| Crystal | System | Theory | Result |
|---|---|---|---|
| second transition state in the aqueous cleavage of the Ge-Si bond of GeH-Si at a corner of a ten-atom cage cut from silicon and capped with H, as on a (111) face, with Si elsewhere (a cluster model of SiGe) by water | 3 further explicit waters, in pure water, direct path with no adduct; at this point: H transfer | B3LYP-D4/C-PCM | interatomic distance r(Ge-Si) for the bond to the departing group 4.207 Å; imaginary frequency magnitude 387 1/cm |
| third transition state in the aqueous oxidation of the Ge-Si bond of Ge(OSiH3)(SiH3)2-SiH3 (a cluster model of SiGe under its native oxide) by HO2⁻ | 3 further explicit waters, etchant at 1 mol/L, multistep oxidation; at this point: Ge-O forms, Ge-Si breaks, O-O breaks and H transfer | B3LYP-D4/C-PCM | interatomic distance r(Ge-Si) for the bond to the departing group 2.840 Å; imaginary frequency magnitude 82 1/cm; forming Ge–O bond distance 2.690 Å; angle between the incoming and leaving groups at the reaction center 36 ° |
| first transition state in the aqueous oxidation of the Ge-Si bond of GeH2(SiH3)-SiH3 (a cluster model of SiGe) by HO2⁻ | 6 further explicit waters, etchant at 1 mol/L, multistep oxidation; at this point: Si-O forms | B3LYP-D4/C-PCM | interatomic distance r(Ge-Si) for the bond to the departing group 2.387 Å; imaginary frequency magnitude 44 1/cm |
| intermediate in the aqueous oxidation of the Ge-Si bond of GeH(SiH3)(OH)-SiH3 (a cluster model of SiGe) by peracetic acid | 3 further explicit waters, etchant at 1 mol/L, multistep oxidation; at this point: with the bond whole | B3LYP-D4/C-PCM | interatomic distance r(Ge-Si) for the bond to the departing group 2.417 Å |
| the first intermediate in the aqueous cleavage of the Ge-Si bond of Ge(OH)2F-SiH3 (a cluster model of SiGe) by F⁻ | 3 further explicit waters, etchant at 1 mol/L, associative path; at this point: adduct | B3LYP-D4/C-PCM | interatomic distance r(Ge-Si) for the bond to the departing group 2.389 Å |
| transition state in the aqueous oxidation of the Ge-Si bond of GeH2(SiH3)-SiH3 (a cluster model of SiGe) by H2O2 with HCl | 3 further explicit waters, etchant at 1 mol/L, its parts already together, one-step oxidation; at this point: Ge-O forms, Si-O forms, Ge-Si breaks, O-O breaks and H transfer | B3LYP-D4/C-PCM | interatomic distance r(Ge-Si) for the bond to the departing group 2.518 Å; imaginary frequency magnitude 624 1/cm; forming Ge–O bond distance 2.667 Å; angle between the incoming and leaving groups at the reaction center 49 ° |
| the first transition state in the aqueous cleavage of the Ge-Si bond of GeH2(SiH3)-SiH3 (a cluster model of SiGe) by water | 3 further explicit waters, in pure water, direct path with no adduct; at this point: Ge-O forms and Ge-Si breaks | B3LYP-D4/C-PCM | interatomic distance r(Ge-Si) for the bond to the departing group 3.351 Å; imaginary frequency magnitude 197 1/cm; forming Ge–O bond distance 1.980 Å; angle between the incoming and leaving groups at the reaction center 155 ° |
| first intermediate in the cleavage of the Ge–Si bond of the SiGe cluster model Ge(SiH3)(OH)2-SiH3 by NH2O⁻ in water | 3 further explicit waters, etchant at 1 mol/L, associative path; at this point: adduct | B3LYP-D4/C-PCM | interatomic distance r(Ge-Si) for the bond to the departing group 2.402 Å |
| the second intermediate in the aqueous oxidation of the Ge-Si bond of Ge(OSiH3)2(SiH3)-SiH3 (a cluster model of SiGe under its native oxide) by HO2⁻ | 3 further explicit waters, etchant at 1 mol/L, multistep oxidation; at this point: with the bond broken and nothing in its place | B3LYP-D4/C-PCM | interatomic distance r(Ge-Si) for the bond to the departing group 5.279 Å |
| third transition state in the aqueous oxidation of the Ge-Si bond of Ge(SiH3)(OH)2-SiH3 (a cluster model of SiGe) by H2O2 | 6 further explicit waters, etchant at 1 mol/L, multistep oxidation; at this point: Ge-O forms, O-O breaks and 2 H transfers | B3LYP-D4/C-PCM | interatomic distance r(Ge-Si) for the bond to the departing group 3.058 Å; imaginary frequency magnitude 311 1/cm; forming Ge–O bond distance 2.611 Å; angle between the incoming and leaving groups at the reaction center 34 ° |
| second transition state for Ge–Si bond cleavage by aqueous F⁻ in the SiGe cluster model GeH(OH)2-SiH3 | 3 further explicit waters, etchant at 1 mol/L, associative path; at this point: Ge-Si breaks | B3LYP-D4/C-PCM | interatomic distance r(Ge-Si) for the bond to the departing group 3.362 Å; imaginary frequency magnitude 55 1/cm |
| the third intermediate in the aqueous cleavage of the Ge-Si bond of GeH2(OH)-SiH3 (a cluster model of SiGe) by F⁻ | 3 further explicit waters, etchant at 1 mol/L, associative path; at this point: with the bond broken and a new group on the center | B3LYP-D4/C-PCM | interatomic distance r(Ge-Si) for the bond to the departing group 4.453 Å; Ge–F distance to the incoming group 1.848 Å; new bond–leaving group bond angle 129 ° |
| third transition state in the aqueous cleavage of the Ge-Si bond of Ge(SiH3)(OH)2-SiH3 (a cluster model of SiGe) by water (helped by NH3) | 3 further explicit waters, etchant at 1 mol/L, associative path; at this point: H transfer | B3LYP-D4/C-PCM | interatomic distance r(Ge-Si) for the bond to the departing group 4.098 Å; imaginary frequency magnitude 1106 1/cm |
| first intermediate in the aqueous cleavage of the Ge-Si bond of Ge(OSiH3)2(SiH3)-SiH3 (a cluster model of SiGe under its native oxide) by HF2⁻ | 3 further explicit waters, etchant at 1 mol/L, associative path; at this point: adduct | B3LYP-D4/C-PCM | interatomic distance r(Ge-Si) for the bond to the departing group 2.391 Å; Ge–F distance to the incoming group 2.273 Å; new bond–leaving group bond angle 78 ° |
| the second intermediate in the aqueous cleavage of the Ge-Si bond of GeF3-SiH3 (a cluster model of SiGe) by F⁻ | 3 further explicit waters, etchant at 1 mol/L, associative path; at this point: adduct | B3LYP-D4/C-PCM | interatomic distance r(Ge-Si) for the bond to the departing group 2.404 Å; Ge–O distance to the incoming group 2.203 Å; new bond–leaving group bond angle 91 ° |
| intermediate in the aqueous cleavage of the Ge-Si bond of GeHF2-SiH3 (a cluster model of SiGe) by water | 3 further explicit waters, in pure water, associative path; at this point: adduct | B3LYP-D4/C-PCM | interatomic distance r(Ge-Si) for the bond to the departing group 2.389 Å; Ge–O distance to the incoming group 1.856 Å; new bond–leaving group bond angle 116 ° |